an isolated pair of neutral Pd atoms, lowest electronic state found, spin-unrestricted by scalar-relativistic r2SCAN (remark: spin-contaminated, so the true ground state's may differ) → excess of α over β electrons at an interatomic distance of 0.6 Å 0.00, excess of α over β electrons at an interatomic distance of 0.8 Å 0.00
Cl substituting for Si at the coincidence interface of C54 TiSi2(001) with Ru(0001), 1 solute atom per 0.79 nm², 1:3 surface cell match, 29.9° rotation, Ru strained by 2% and 1.4%, a < b < c setting by DFT (r2SCAN) (remark: not checked against measurements; an idealized interface, with no sites tried inside the Ru; a lower, rearranged form isn't counted; the conductor would break within itself first) → surface segregation energy of a substitutional solute from bulk TiSi2 onto the TiSi2 fracture surface (< 0 when bound) -2.92 eV
amorphous InGaZnO4, O atom (neighbours Ga at 1.89 Å (which has 4 O), Zn at 2.05 Å (3 O), In at 2.18 Å (6 O), Zn at 2.23 Å (4 O); 3.64 Å from the defect) at an O vacancy holding one H (charge +1; as H on metal; the missing O was bonded to 2 Ga and 1 Zn; nearest metals Ga at 1.8 Å, Zn at 2.0 Å, Ga at 2.8 Å, Zn at 3.2 Å and In at 3.3 Å) by HSE06 on r2SCAN geometries (remark: such values missed their lab check; a learned potential made the glass) → ¹⁷O quadrupolar coupling constant C_Q 2.44 MHz, asymmetry parameter of the nuclear quadrupole interaction 0.85
aqueous oxidation of the Si-Si bond of SiH(OSiH3)2-SiH3 (a cluster model of silicon's native oxide) by H2O2, 3 extra explicit H2O, [etchant] = 1 M, multistep oxidation pathway by r2SCAN-D4/SMD//B3LYP-D4 (remark: this method missed its lab check; the change with temperature is unreliable) → log10 of the reaction rate per bond in 1/s from the Eyring equation at 80 °C with 1 M etchant 2.9